ferroelectric Pca2_1 Hf<sub>0.5</sub>Zr<sub>0.5</sub>O<sub>2</sub>(001) film sandwiched between Ti-terminated TiN(111) electrodes under short-circuit conditions, 8 cation planes thick, ordered alloy, rock-salt TiN strained to fit the film, abrupt single-domain model, polarization counted from cubic fluorite, with Nb in place of all the outermost cations and 1/2 O added for each outermost cation at its top interface, polarized away from the top interface | LDA on r²SCAN+rVV10 geometries (remark: not checked against measurements; the film became distorted at an interface) | out-of-plane electric field E<sub>film</sub> (negative if opposed to the polarization P): -6.7 MV/cm
BiSbTe3 (P2/m), B on Bi's site, an ordered alloy, with the pure elements as reservoirs | r²SCAN+rVV10 with HSE06 band edges (remark: an unsure finite-size correction; not checked against measurements) | ΔH<sub>f</sub> (E<sub>F</sub> = E<sub>VBM</sub> + E<sub>g</sub>/2): 2.24 eV | energetically most favorable charge state, Fermi level halfway between VBM and CBM: 0.00 e
low-density a-InGaZnO<sub>4</sub> (ρ = 5.24 g/cm³), nearest metal to an H on metal at an O vacancy holding one H (charge -1; with two electrons trapped on metals) | HSE06 ΔSCF on r²SCAN geometries (remark: not checked against measurements; a learned potential made the glass; some sites may ionize in a larger cell; some sites include a lasting rearrangement of the glass; most sites are probably less stable than at charge +1) | 1-standard-deviation spread of the Ga 2p XPS chemical shift over the 16 sites at which that atom is gallium: 0.30 eV
Ti5Si3 (P63/mcm), Mn5Si3-type structure, in tension along [0001], other stresses relaxed | r²SCAN (remark: run without spin, though a magnetic state lies lower at the highest stress; past the first instability in r2SCAN) | ε<sub>trans</sub> (⊥ load, ⊥ [2-1-10]) at ε<sub>axial</sub> = +10%: -1.2 % | ε<sub>trans</sub> (⊥ load, ⊥ [2-1-10]) at ε<sub>axial</sub> = +12.5%: -1.4 % | ε<sub>trans</sub> (⊥ load, ⊥ [2-1-10]) at ε<sub>axial</sub> = +15%: -1.7 % | ε<sub>trans</sub> (⊥ load, ⊥ [2-1-10]) at ε<sub>axial</sub> = +17.5%: -2.1 % | ε<sub>trans</sub> (⊥ load, ⊥ [2-1-10]) at ε<sub>axial</sub> = +20%: -2.4 % | ε<sub>trans</sub> (⊥ load, ⊥ [2-1-10]) at ε<sub>axial</sub> = +22.5%: -2.9 %
α-quartz SiO<sub>2</sub>(0001) hydroxylated with 9.7 geminal silanols per nm², one impact of a neutral 50 eV Ar atom, incident along the normal, aimed at a point 0.1 Å from the highest Si atom, on a line that passes 1.36 Å from O at the top and 1.42 Å from O 0.2 Å below the top, slab at 0 K, at the moment of the greatest force on the projectile | RPBE on r²SCAN geometries (remark: not checked against measurements; one trajectory, not a mean) | relative potential energy (reference: substrate at rest, projectile far from the surface): 23.60 eV
vitreous Nb<sub>2</sub>O<sub>5</sub>, one H2O molecule, at one cell's bottleneck, centred 2.38 Å from the nearest atom of the undisturbed glass, closest contact H to O 1.65 Å | r²SCAN+rVV10 (remark: a learned potential made the glass; bonds of the glass change; for the intact gas, which may also react with the glass; a lower path may be missing) | length of the jump through the saddle point: 2.3 Å | largest net atomic displacement in the glass network on barrier crossing: 0.9 Å | activation energy for that single hop out of the shallower well (coarser computational settings): 0.67 eV | activation energy for that single hop out of the deeper well (coarser computational settings): 1.12 eV
amorphous HfO2 on amorphous Al2O3, O atom (bonded to 4 Hf at 2.11 to 2.83 Å; 4.6 Å from the defect's centre; 5.9 Å into the amorphous HfO2 from the interface) at an O vacancy (charge +2; 5.1 Å into the amorphous HfO2 from the interface) in a stack | r²SCAN ΔSCF on HSE06 geometries (remark: atoms' shifts narrowly missed their lab check; one small model of the interface; includes a wider rearrangement of the stack) | O 1s binding energy shift relative to the average inside the defect-free amorphous HfO<sub>2</sub>: -0.02 eV
Ge dangling bond back-bonded to three Ge atoms near the GeO<sub>2</sub>/Ge(001) interface, 0.9 Å into the Ge from interface 1, total charge 0, reaction: among the atoms of Ge• + NH3, a step that breaks Ge-Ge and N-H and forms Ge-H and Ge-N | RPBE (remark: one path at one site in one model; a more direct path may be much lower; may include a change elsewhere in the stack; more than one step, with one saddle converged; not checked against measurements) | forward reaction barrier: 2.54 eV
a-SiO_x with x = 1.5 (simulation cell: Si<sub>44</sub>O<sub>66</sub>), one He atom, at one cell's bottleneck, in a ring of 7 Si and 5 O atoms, centred 2.28 Å from the nearest atom of the undisturbed glass, closest contact He to O 2.38 Å, at the transition state | r²SCAN+rVV10 (remark: the glass is a bond-switching model) | largest harmonic wavenumber of the guest species with the host immobilized: 410 cm^-1 | 2nd highest harmonic vibrational wavenumber of the guest in the rigid glass: 250 cm^-1
the aqueous cleavage of the Si-O bond of Si(CH2OH)(OH)2-OSiH3 (a cluster model of a low-k film or a silane's monolayer) by acid hydrolysis with H3O⁺, 3 further explicit waters, etchant at 1 mol/L, associative path | LC-ωPBE-D3(BJ)/SMD//B3LYP-D4 (remark: this method missed its lab check; probably too high, as the hydronium must stay beside the bond) | G<sub>rel</sub> of the reactant complex (RC) at 25 °C, with the infinitely separated reactants set to zero: 24.1 kJ mol⁻¹ | ΔG of the adduct intermediate with respect to the separate reactants at 25 °C: 81.5 kJ mol⁻¹ | Gibbs free energy of the product complex relative to the separated reactants at 25 °C: 50.6 kJ mol⁻¹
zinc-blende SiC, Ni replacing Si (NiSi), 3C polytype, charge -1, spin 3/2, about Td symmetry, nucleus: Si with 4 C at 1.88 to 1.89 Å, 6.16 Å from the atom with the most spin, mean of 12 alike | HSE06 (remark: the isotropic part lacks core polarization) | isotropic hyperfine constant a(²⁹Si): -0.38 MHz | silicon-29 dipolar hyperfine coupling constant (A∥ − A<sub>iso</sub>)/2: -0.16 MHz
•Ga≡N3 defect near the interface of SiO<sub>2</sub> on polar-face GaN, 0.7 Å into the GaN from interface 1, the Ga face, (0001), of GaN against SiO2, total charge 0, reaction: Ga• + HCl → Ga-Cl + H | HISS (remark: one path at one site in one model; an end point may not be fully relaxed; not checked against measurements) | ΔE of reaction, isolated reactants to isolated products: 0.75 eV
MoC (P-6m2, no. 187), vacancy-mediated Sn diffusion, on Mo's site, paired with a vacancy of Mo, rich limits set by the pure elements or spontaneous vacancies, ignoring other compounds | optB86b-vdW on r²SCAN geometries (remark: the same calculation in r2SCAN missed its lab check; diffusion in real samples may be far faster) | Q with thermal equilibrium vacancies (Mo-rich limit): 8.78 eV | Q with thermal equilibrium vacancies (C-rich limit): 8.33 eV
Ge-I, substitutional Mn dopant (MnGe), neutral, 3 unpaired electrons, 1e20 defects/cm³ | HSE06 (partly with r²SCAN force constants) + T-matrix and Boltzmann transport (remark: the same calculation in r2SCAN missed its lab check; leaves out scattering by the defect's spin or reorientation; from a small supercell, whose images affect the defect strongly) | avg. phonon-defect scattering rate (ΔIFC only, f = 0.5 THz): 0.22 ns⁻¹ | avg. phonon-defect scattering rate (ΔIFC only, f = 1 THz): 5.4 ns⁻¹ | avg. phonon-defect scattering rate (ΔIFC only, f = 1.5 THz): 95 ns⁻¹ | avg. phonon-defect scattering rate (ΔIFC only, f = 2 THz): 140 ns⁻¹ | avg. phonon-defect scattering rate (ΔIFC only, f = 3 THz): 74 ns⁻¹ | avg. phonon-defect scattering rate (ΔIFC only, f = 4 THz): 23 ns⁻¹
ordered AlSb<sub>0.75</sub>As<sub>0.25</sub> (P-43m, no. 215), F replacing Sb (FSb), an ordered alloy | HSE06 (remark: a charge may not be stable) | lowest stable defect charge state: -2 e
AlCl3 adsorbed on Al/Ru-terminated RuAl(110) | r²SCAN+rVV10//rev-vdW-DF2 (remark: the same calculation in rev-vdW-DF2 missed its lab check; the slab's lower magnetic state isn't used) | E<sub>ad</sub> (negative = bound): -2.60 eV | formation energy relative to Al(s), HCl(g) and H<sub>2</sub>(g): -5.72 eV